YPt$_{2}$Al$_{3}$ in P$\bar{3}$m1 / hybrid DFT (HSE06) (remark: doubtful) / density of states within about 0.4 eV of the Fermi energy: 0.301 states/eV per atom
ordered Ta$_{0.5}$Nb$_{0.5}$Mo in P4/mmm, W replacing Mo, 12.5% W-doped / r²SCAN+SOC / density of states within about 0.4 eV of the Fermi energy: 0.725 states/eV per atom
FeSi2 in P4/mmm, V substituting for Si, 1 in 16 / rev-vdW-DF2 / density of states within about 0.4 eV of the Fermi energy: 0.534 states/eV per atom
NbMnAu$_{2}$ in P4/mmm, neutral H interstitial, 32 atoms per supercell / DFT (r2SCAN) / density of states within about 0.4 eV of the Fermi energy: 0.546 states/eV per atom / net magnetic moment of the simulation cell (spin only): 0.000 Bohr magnetons / maximum atom-resolved spin moment: 4.055 Bohr magnetons
PtCu3 in Pm-3m, Mo substituting for Cu, 1 in 24 / rev-vdW-DF2 / density of states within about 0.4 eV of the Fermi energy: 0.399 states/eV per atom
titanium trialuminide (TiAl$_{3}$) in R$\bar{3}$m / AM05 / density of states within about 0.4 eV of the Fermi energy: 0.567 states/eV per atom
Ba$_{3}$CaRu$_{2}$O$_{8}$Cl in P1, distant dopant pair / DFT (r2SCAN) / density of states within about 0.4 eV of the Fermi energy: 0.566 states/eV per atom
TiPd$_{2}$ in I4/mmm, Zr replacing Ti, 1 out of 9 / DFT (r2SCAN) / density of states within about 0.4 eV of the Fermi energy: 0.592 states/eV per atom
Sc$_{2}$AsO in R$\bar{3}$m / HISS / density of states within about 0.4 eV of the Fermi energy: 0.303 states/eV per atom
In$_{4}$BSb$_{5}$ in Cm, neutral Sb vacancy (next to 1 B), 30 atoms per supercell / DFT (LDA) / density of states within about 0.4 eV of the Fermi energy: 0.207 states/eV per atom
MoCuAl$_{10}$ in P$\bar{1}$, neutral Al vacancy (next to 10 Al, 1 Cu and 1 Mo), 36 atoms per supercell / r²SCAN+SOC / density of states within about 0.4 eV of the Fermi energy: 0.443 states/eV per atom
ZnVO3 in Pnma / DFT (r2SCAN) / density of states within about 0.4 eV of the Fermi energy: 0.211 states/eV per atom / DOS spin polarization near E$_{F}$: 99.82 % / maximum atom-resolved spin moment: 0.895 Bohr magnetons
Heusler FeCo$_{2}$Ge, Mg replacing Co, 12.5% Mg-doped / DFT (PBEsol) / density of states within about 0.4 eV of the Fermi energy: 1.029 states/eV per atom / DOS spin polarization near E$_{F}$: -60.03 % / net magnetic moment of the simulation cell (spin only): 19.6 Bohr magnetons / maximum atom-resolved spin moment: 2.701 Bohr magnetons
NbCo$_{2}$Cu in Fm$\bar{3}$m, neutral Co vacancy, 32 atoms per supercell / DFT (LDA) / density of states within about 0.4 eV of the Fermi energy: 0.699 states/eV per atom
Zr$_{5}$Pb$_{3}$ in P6$_{3}$/mcm / BEEF-vdW / density of states within about 0.4 eV of the Fermi energy: 0.739 states/eV per atom
Sc2Pd2Ag in P4/mbm, Zn substituting for Pd, 1 in 12 / DFT (r2SCAN) / density of states within about 0.4 eV of the Fermi energy: 0.654 states/eV per atom
strontium disilicide (SrSi$_{2}$) in R$\bar{3}$m, Eu replacing Sr, 1 out of 8 / hybrid DFT (HSE06) / density of states within about 0.4 eV of the Fermi energy: 0.121 states/eV per atom / DOS spin polarization near E$_{F}$: 4.97 % / net magnetic moment of the simulation cell (spin only): 7.033 Bohr magnetons / maximum atom-resolved spin moment: 6.962 Bohr magnetons
Cs$_{4}$TlBi$_{3}$ in Pmm2, neutral antisite Tl on the Bi sublattice (site 2 of 3), 32 atoms per supercell / hybrid DFT (HSE06) / density of states within about 0.4 eV of the Fermi energy: 0.325 states/eV per atom
Hf$_{6}$Co$_{4}$SiGe$_{5}$ in Cm / DFT (r2SCAN) / density of states within about 0.4 eV of the Fermi energy: 0.584 states/eV per atom / energy of mixing ΔE$_{mix}$ (reference states: Hf$_{3}$Co$_{2}$Si$_{3}$ and Hf$_{3}$Co$_{2}$Ge$_{3}$, both in space group Cmcm): -10.27 meV atom⁻¹
L12 TiNi3 in Pm-3m / MS0 (remark: doubtful: the average over energy may be far from the value at the Fermi level itself, and can even change the other way) / density of states within about 0.4 eV of the Fermi energy: 0.574 states/eV per atom
Ag$_{3}$CuIn$_{8}$ in P422, neutral Ag vacancy (site 3 of 3), 24 atoms per supercell / hybrid DFT (HSE06) / density of states within about 0.4 eV of the Fermi energy: 0.357 states/eV per atom
Y$_{3}$BiTe$_{2}$ in C2/m / DFT (r2SCAN) / density of states within about 0.4 eV of the Fermi energy: 0.452 states/eV per atom
HfMoFe$_{4}$ in F$\bar{4}$3m, Sc replacing Hf, 1 out of 4 / optB88-vdW / density of states within about 0.4 eV of the Fermi energy: 1.484 states/eV per atom / DOS spin polarization near E$_{F}$: 1.04 % / maximum atom-resolved spin moment: 1.664 Bohr magnetons
Mg$_{2}$Ti$_{3}$AlS$_{8}$ in R$\bar{3}$m / DFT (r2SCAN) / density of states within about 0.4 eV of the Fermi energy: 0.400 states/eV per atom / DOS spin polarization near E$_{F}$: 95.22 % / maximum atom-resolved spin moment: 0.841 Bohr magnetons